Computed values

CsNaLa2Th5Sb8 (P2/m)
functional: r2SCAN+rVV10
magnetic moment: 0.00 μ_B/atom